{"compound": "Ta5Ge3", "space_group": "I4/mcm, No. 140", "method": "the RPA on a reaction (on r²SCAN's orbitals, with some energies from r²SCAN)", "remark": "from its rivals", "energy given off on taking up N2 by the RPA [eV per molecule]": 3.62}
{"compound": "TaMnGe", "space_group": "P-62m", "method": "the RPA on a reaction (on r²SCAN's orbitals)", "energy given off on taking up N2 by the RPA [eV per molecule]": 3.58}
{"compound": "Sc4Rh7Ge6", "space_group": "Im-3m, No. 229", "method": "the RPA on a reaction (on r²SCAN's orbitals)", "energy given off on taking up N2 by the RPA [eV per molecule]": 3.74}
{"compound": "CaIr3B2", "space_group": "P6/mmm", "method": "the RPA on a reaction (on r²SCAN's orbitals, with some energies from r²SCAN)", "remark": "from its rivals", "energy given off on taking up N2 by the RPA [eV per molecule]": 3.01}